Ba2AuN (space group R-3m, No. 166), free holes | HSE06 + SOC | Seebeck coefficient at 300 K (doping 1e+18 per cm³) 598 μV/K | Seebeck coefficient at 300 K (doping 1e+19 per cm³) 403 μV/K | Seebeck coefficient at 300 K (doping 1e+20 per cm³) 225 μV/K | Seebeck coefficient at 300 K (doping 1e+21 per cm³) 94 μV/K
orthorhombic LaYO3 (space group Pnma), electrons | r²SCAN + SOC | Seebeck coefficient at 300 K (doping 1e+18 per cm³) -655 μV/K | Seebeck coefficient at 300 K (doping 1e+19 per cm³) -457 μV/K | Seebeck coefficient at 300 K (doping 1e+20 per cm³) -264 μV/K | Seebeck coefficient at 300 K (doping 1e+21 per cm³) -112 μV/K
BaAg2SnSe2S2 (space group C2), holes | HSE06 + SOC | Seebeck coefficient at 300 K (doping 1e+18 per cm³) 385 μV/K | Seebeck coefficient at 300 K (doping 1e+19 per cm³) 196 μV/K | Seebeck coefficient at 300 K (doping 1e+20 per cm³) 61 μV/K
Ba2PtZrO6 (space group Fm-3m, No. 225), n-type conduction | HSE06 + SOC | Seebeck coefficient at 300 K (doping 1e+18 per cm³) -628 μV/K | Seebeck coefficient at 300 K (doping 1e+19 per cm³) -429 μV/K | Seebeck coefficient at 300 K (doping 1e+20 per cm³) -233 μV/K | Seebeck coefficient at 300 K (doping 1e+21 per cm³) -56 μV/K
Ag2HgSnTe2S2 (space group Fmm2), holes | r²SCAN + SOC (remark: The undoped crystal's own electrons and holes change the coefficient by 10 μV/K or more up to 10¹⁹ per cm³ at 300 K, up to 10²⁰ at 600 K and up to 10²⁰ at 900 K, and the second set's often at heavier doping and lower temperature too. Those values, of which some even have their sign reversed, hang on the overlap, and on giving electrons and holes the same relaxation time. r2SCAN can close a real gap. HSE06 gives these bands a gap of 0.29 eV) | Seebeck coefficient at 300 K (doping 1e+18 per cm³) 16 μV/K | Seebeck coefficient at 300 K (doping 1e+19 per cm³) 135 μV/K | Seebeck coefficient at 300 K (doping 1e+20 per cm³) 185 μV/K | Seebeck coefficient at 300 K (doping 1e+21 per cm³) 56 μV/K
C5H8LiNO4 (space group P1, No. 1), free holes | HSE06 + SOC | Seebeck coefficient at 300 K (doping 1e+18 per cm³) 738 μV/K | Seebeck coefficient at 300 K (doping 1e+19 per cm³) 539 μV/K | Seebeck coefficient at 300 K (doping 1e+20 per cm³) 341 μV/K | Seebeck coefficient at 300 K (doping 1e+21 per cm³) 138 μV/K
Ga4SiO8 (space group C2/m, No. 12), free holes | r²SCAN + SOC (remark: The holes are so heavy that they may hop rather than move in bands, which the calculation assumes) | Seebeck coefficient at 300 K (doping 1e+18 per cm³) 720 μV/K | Seebeck coefficient at 300 K (doping 1e+19 per cm³) 522 μV/K | Seebeck coefficient at 300 K (doping 1e+20 per cm³) 324 μV/K | Seebeck coefficient at 300 K (doping 1e+21 per cm³) 128 μV/K
ZrRu3C (space group Pm-3m, No. 221), free holes | HSE06 + SOC | Seebeck coefficient at 300 K (doping 1e+18 per cm³) 0 μV/K | Seebeck coefficient at 300 K (doping 1e+19 per cm³) 0 μV/K | Seebeck coefficient at 300 K (doping 1e+20 per cm³) 0 μV/K | Seebeck coefficient at 300 K (doping 1e+21 per cm³) 1 μV/K
Ba2CaTeO6 (space group Fm-3m, No. 225), free holes | HSE06 + SOC | Seebeck coefficient at 300 K (doping 1e+18 per cm³) 752 μV/K | Seebeck coefficient at 300 K (doping 1e+19 per cm³) 554 μV/K | Seebeck coefficient at 300 K (doping 1e+20 per cm³) 357 μV/K | Seebeck coefficient at 300 K (doping 1e+21 per cm³) 169 μV/K
Na4B2O5 (space group C2/c, No. 15), n-type conduction | HSE06 + SOC | Seebeck coefficient at 300 K (doping 1e+18 per cm³) -412 μV/K | Seebeck coefficient at 300 K (doping 1e+19 per cm³) -220 μV/K | Seebeck coefficient at 300 K (doping 1e+20 per cm³) -72 μV/K
BaTiN2 (space group P4/nmm, No. 129), n-type conduction | HSE06 + SOC | Seebeck coefficient at 300 K (doping 1e+18 per cm³) -463 μV/K | Seebeck coefficient at 300 K (doping 1e+19 per cm³) -265 μV/K | Seebeck coefficient at 300 K (doping 1e+20 per cm³) -79 μV/K
alpha-PbO (space group P4/nmm, No. 129), n-type conduction | r²SCAN + SOC | Seebeck coefficient at 300 K (doping 1e+18 per cm³) -424 μV/K | Seebeck coefficient at 300 K (doping 1e+19 per cm³) -230 μV/K | Seebeck coefficient at 300 K (doping 1e+20 per cm³) -76 μV/K
stannite Cu2CdSiTe4, n-type conduction | r²SCAN + SOC (remark: The undoped crystal's own electrons and holes change the coefficient by 10 μV/K or more up to 10¹⁹ per cm³ at 900 K, and the second set's often at heavier doping and lower temperature too. Those values hang on the gap, and on giving electrons and holes the same relaxation time. r2SCAN usually makes a gap too narrow. HSE06 gives these bands a gap of 1.10 eV) | Seebeck coefficient at 300 K (doping 1e+18 per cm³) -386 μV/K | Seebeck coefficient at 300 K (doping 1e+19 per cm³) -197 μV/K | Seebeck coefficient at 300 K (doping 1e+20 per cm³) -64 μV/K | Seebeck coefficient at 300 K (doping 1e+21 per cm³) -18 μV/K
Ag3NbS4 (space group P-43m, No. 215), free holes | r²SCAN + SOC | Seebeck coefficient at 300 K (doping 1e+18 per cm³) 541 μV/K | Seebeck coefficient at 300 K (doping 1e+19 per cm³) 349 μV/K | Seebeck coefficient at 300 K (doping 1e+20 per cm³) 193 μV/K | Seebeck coefficient at 300 K (doping 1e+21 per cm³) 75 μV/K
AgGeNbO5 (space group C2/c, No. 15), n-type conduction | r²SCAN + SOC | Seebeck coefficient at 300 K (doping 1e+18 per cm³) -537 μV/K | Seebeck coefficient at 300 K (doping 1e+19 per cm³) -342 μV/K | Seebeck coefficient at 300 K (doping 1e+20 per cm³) -167 μV/K | Seebeck coefficient at 300 K (doping 1e+21 per cm³) -71 μV/K
Ca2Ge (space group Pnma, No. 62), free holes | r²SCAN + SOC (remark: The undoped crystal's own electrons and holes change the coefficient by 10 μV/K or more up to 10¹⁸ per cm³ at 600 K and up to 10¹⁹ at 900 K, and the second set's often at heavier doping and lower temperature too. Those values, of which some even have their sign reversed, hang on the gap, and on giving electrons and holes the same relaxation time. r2SCAN usually makes a gap too narrow. HSE06 gives these bands a gap of 0.74 eV) | Seebeck coefficient at 300 K (doping 1e+18 per cm³) 458 μV/K | Seebeck coefficient at 300 K (doping 1e+19 per cm³) 264 μV/K | Seebeck coefficient at 300 K (doping 1e+20 per cm³) 101 μV/K | Seebeck coefficient at 300 K (doping 1e+21 per cm³) 20 μV/K
roquesite (CuInS2), free holes | HSE06 + SOC | Seebeck coefficient at 300 K (doping 1e+18 per cm³) 599 μV/K | Seebeck coefficient at 300 K (doping 1e+19 per cm³) 401 μV/K | Seebeck coefficient at 300 K (doping 1e+20 per cm³) 211 μV/K | Seebeck coefficient at 300 K (doping 1e+21 per cm³) 66 μV/K
CuAl3As2Se2 (space group P-4m2, No. 115), n-type conduction | HSE06 + SOC | Seebeck coefficient at 300 K (doping 1e+18 per cm³) -470 μV/K | Seebeck coefficient at 300 K (doping 1e+19 per cm³) -278 μV/K | Seebeck coefficient at 300 K (doping 1e+20 per cm³) -117 μV/K | Seebeck coefficient at 300 K (doping 1e+21 per cm³) -32 μV/K
SrRh2Ga2 (space group Fddd, No. 70), n-type conduction | r²SCAN + SOC (remark: The undoped crystal's own electrons and holes change the coefficient by 10 μV/K or more up to 10¹⁹ per cm³ at 300 K, up to 10²⁰ at 600 K and up to 10²¹ at 900 K, and the second set's often at heavier doping and lower temperature too. Those values hang on the gap, and on giving electrons and holes the same relaxation time. HSE06 gives these bands a gap of 0.05 eV) | Seebeck coefficient at 300 K (doping 1e+18 per cm³) -92 μV/K | Seebeck coefficient at 300 K (doping 1e+19 per cm³) -192 μV/K | Seebeck coefficient at 300 K (doping 1e+20 per cm³) -186 μV/K | Seebeck coefficient at 300 K (doping 1e+21 per cm³) -89 μV/K
tetragonal YOF (space group P4/nmm, No. 129), n-type conduction | HSE06 + SOC | Seebeck coefficient at 300 K (doping 1e+18 per cm³) -416 μV/K | Seebeck coefficient at 300 K (doping 1e+19 per cm³) -225 μV/K | Seebeck coefficient at 300 K (doping 1e+20 per cm³) -92 μV/K | Seebeck coefficient at 300 K (doping 1e+21 per cm³) -79 μV/K
CaSc2Se4 (space group P2/m, No. 10), n-type conduction | r²SCAN + SOC (remark: The undoped crystal's own electrons and holes change the coefficient by 10 μV/K or more up to 10¹⁸ per cm³ at 900 K, and the second set's often at heavier doping and lower temperature too. Those values hang on the gap, and on giving electrons and holes the same relaxation time. r2SCAN usually makes a gap too narrow. HSE06 gives these bands a gap of 1.42 eV) | Seebeck coefficient at 300 K (doping 1e+18 per cm³) -468 μV/K | Seebeck coefficient at 300 K (doping 1e+19 per cm³) -275 μV/K | Seebeck coefficient at 300 K (doping 1e+20 per cm³) -117 μV/K | Seebeck coefficient at 300 K (doping 1e+21 per cm³) -39 μV/K
Ga2S3 (space group I4_1md, No. 109), free holes | r²SCAN + SOC | Seebeck coefficient at 300 K (doping 1e+18 per cm³) 600 μV/K | Seebeck coefficient at 300 K (doping 1e+19 per cm³) 403 μV/K | Seebeck coefficient at 300 K (doping 1e+20 per cm³) 218 μV/K | Seebeck coefficient at 300 K (doping 1e+21 per cm³) 76 μV/K
As2TeSe2 (space group C2/m, No. 12), free holes | r²SCAN + SOC (remark: The undoped crystal's own electrons and holes change the coefficient by 10 μV/K or more up to 10¹⁸ per cm³ at 600 K and up to 10¹⁹ at 900 K, and the second set's often at heavier doping and lower temperature too. Those values, of which some even have their sign reversed, hang on the gap, and on giving electrons and holes the same relaxation time. r2SCAN usually makes a gap too narrow. HSE06 gives these bands a gap of 0.91 eV) | Seebeck coefficient at 300 K (doping 1e+18 per cm³) 491 μV/K | Seebeck coefficient at 300 K (doping 1e+19 per cm³) 303 μV/K | Seebeck coefficient at 300 K (doping 1e+20 per cm³) 160 μV/K | Seebeck coefficient at 300 K (doping 1e+21 per cm³) 65 μV/K
Tl2PtCl6 (space group Fm-3m, No. 225), n-type conduction | HSE06 + SOC | Seebeck coefficient at 300 K (doping 1e+18 per cm³) -528 μV/K | Seebeck coefficient at 300 K (doping 1e+19 per cm³) -331 μV/K | Seebeck coefficient at 300 K (doping 1e+20 per cm³) -150 μV/K | Seebeck coefficient at 300 K (doping 1e+21 per cm³) -40 μV/K